Calculated properties

At the rev-vdW-DF2 level, Sr5SeS3Te [Cm] shows a calculated band gap of 2.06 eV.
According to HSE, CdMg$_3$Se$_4$ [#166] (in the unit cell of Mg$_3$ZnSe$_4$) has a calculated band gap of 1.98 eV.